Simulation summary

Compound	Case	Theory	Remark	Slab energy in excess of the bulk crystal divided by the total area of both surfaces [J/m2]	Energy with respect to the bulk monoclinic (P21/c) phase [meV per cation]
vacuum-separated Hf₀.₅Zr₀.₅O₂ (011) slab containing 16 cation planes and constructed from the non-centrosymmetric orthorhombic structure (space group Pca2_1)	polar axis c, Hf and Zr in alternate planes, bare	LDA on r2SCAN+rVV10 geometries	not checked against measurements; unsure, as the film's gap is nearly or fully closed in r2SCAN+rVV10; includes the effect of the field from its faces' net charge; it may have no barrier to the lower form; only metastable	2.148	357.3